{"formula": "scandium cadmium aluminum oxide ScCd₃AlO₆", "sg": "R3m, #160", "xc": "MACE-MPA-0 (machine-learned potential)", "G_VRH [GPa]": 29.92, "isotropic Young's modulus in the Voigt–Reuss–Hill (VRH) scheme [GPa]": 83.12, "stiffness matrix element C11 [GPa]": 163.8, "stiffness matrix element C12 [GPa]": 92.91, "stiffness matrix element C13 [GPa]": 96.02, "stiffness matrix element C33 [GPa]": 248.7}
{"formula": "ordered BaZr₀.₅Ti₀.₅S₃", "sg": "Fm3̄m, #225", "xc": "PBEsol", "G_VRH [GPa]": 40.33, "isotropic Young's modulus in the Voigt–Reuss–Hill (VRH) scheme [GPa]": 103.5, "stiffness matrix element C11 [GPa]": 147.8, "stiffness matrix element C12 [GPa]": 45.81, "stiffness matrix element C44 [GPa]": 34.45, "Poisson's ratio νH in the Hill approximation": 0.284}
{"formula": "ordered SnS₀.₂₅Se₀.₅Te₀.₂₅", "sg": "R3m, #160", "xc": "PET-OMAD-S (machine-learned potential)", "G_VRH [GPa]": 23.87, "isotropic Young's modulus in the Voigt–Reuss–Hill (VRH) scheme [GPa]": 62.14, "stiffness matrix element C11 [GPa]": 83.55, "stiffness matrix element C12 [GPa]": 29.48, "stiffness matrix element C13 [GPa]": 44.33, "stiffness matrix element C33 [GPa]": 66.39}
{"formula": "La₂Mg₂Sb₂N", "sg": "I4/mmm, #139", "xc": "PET-OMAD-S (machine-learned potential)", "G_VRH [GPa]": 21.05, "isotropic Young's modulus in the Voigt–Reuss–Hill (VRH) scheme [GPa]": 56.89, "stiffness matrix element C11 [GPa]": 97.16, "stiffness matrix element C12 [GPa]": 67.41, "stiffness matrix element C13 [GPa]": 30.27, "stiffness matrix element C33 [GPa]": 123.3}
{"formula": "cobalt nickel vanadium silicide CoNiVSi₃", "sg": "I2₁2₁2₁, #24", "xc": "HSE06", "G_VRH [GPa]": 101.2, "isotropic Young's modulus in the Voigt–Reuss–Hill (VRH) scheme [GPa]": 259.4, "maximum zone-centre phonon frequency ω_max of the modelled cell [cm^-1]": 435.3, "mixing enthalpy with respect to P4̄m2 Co₂VSi₃ and P4̄m2 Ni₂VSi₃ [meV atom⁻¹]": -64.07, "Poisson's ratio νH in the Hill approximation": 0.282, "longitudinal wave velocity of the polycrystalline aggregate [km/s]": 7.811}
{"formula": "PtZrS₂Te₂", "sg": "P3m1, #156", "xc": "r2SCAN+rVV10", "G_VRH [GPa]": 16.85, "isotropic Young's modulus in the Voigt–Reuss–Hill (VRH) scheme [GPa]": 43.03, "stiffness matrix element C11 [GPa]": 101.6, "stiffness matrix element C12 [GPa]": 35.13, "stiffness matrix element C13 [GPa]": 11.35, "stiffness matrix element C33 [GPa]": 30.32}
{"formula": "AlPO₄", "sg": "I4̄, #82", "xc": "PBEsol", "G_VRH [GPa]": 21.21, "isotropic Young's modulus in the Voigt–Reuss–Hill (VRH) scheme [GPa]": 46.17, "stiffness matrix element C11 [GPa]": 64.32, "stiffness matrix element C12 [GPa]": -28.46, "stiffness matrix element C13 [GPa]": 12.24, "measured": "AlPO4 (berlinite, P3121): shear modulus 33 GPa (298 K, isotropic average, constant electric field)"}
{"formula": "intermetallic CoAl₄", "sg": "R3̄m, #166", "xc": "PET-OMat-S (machine-learned potential)", "G_VRH [GPa]": 36.88, "isotropic Young's modulus in the Voigt–Reuss–Hill (VRH) scheme [GPa]": 98.50, "stiffness matrix element C11 [GPa]": 147.5, "stiffness matrix element C12 [GPa]": 68.74, "stiffness matrix element C13 [GPa]": 76.70, "stiffness matrix element C33 [GPa]": 159.8}
{"formula": "intermetallic TaWRu₄Ir₂", "sg": "C2/m, #12", "xc": "PET-MAD-S 1.6 (machine-learned potential)", "G_VRH [GPa]": 142.2, "isotropic Young's modulus in the Voigt–Reuss–Hill (VRH) scheme [GPa]": 362.0, "Poisson's ratio νH in the Hill approximation": 0.273, "longitudinal wave velocity of the polycrystalline aggregate [km/s]": 5.236, "transverse sound velocity vt of the polycrystalline aggregate [km/s]": 2.927, "Debye temperature (elastic) [K]": 398.5}
{"formula": "GaTi₄C₂Se", "sg": "P6̄m2, #187", "xc": "SevenNet-l3i5 (machine-learned potential)", "G_VRH [GPa]": 75.36, "isotropic Young's modulus in the Voigt–Reuss–Hill (VRH) scheme [GPa]": 191.8, "stiffness matrix element C11 [GPa]": 245.1, "stiffness matrix element C12 [GPa]": 93.13, "stiffness matrix element C13 [GPa]": 87.86, "stiffness matrix element C33 [GPa]": 235.2}
{"formula": "potassium rubidium thallium chloride KRb₂TlCl₆", "sg": "R3̄, #148", "xc": "SG4", "G_VRH [GPa]": 4.58, "isotropic Young's modulus in the Voigt–Reuss–Hill (VRH) scheme [GPa]": 12.32, "Poisson's ratio νH in the Hill approximation": 0.344, "longitudinal wave velocity of the polycrystalline aggregate [km/s]": 2.482, "transverse sound velocity vt of the polycrystalline aggregate [km/s]": 1.210}
{"formula": "zirconium niobium arsenide ZrNbAs₂", "sg": "P6̄m2, #187", "xc": "PET-OMat-S (machine-learned potential)", "G_VRH [GPa]": 59.19, "isotropic Young's modulus in the Voigt–Reuss–Hill (VRH) scheme [GPa]": 153.9, "stiffness matrix element C11 [GPa]": 171.9, "stiffness matrix element C12 [GPa]": 87.67, "stiffness matrix element C13 [GPa]": 114.1, "stiffness matrix element C33 [GPa]": 190.8}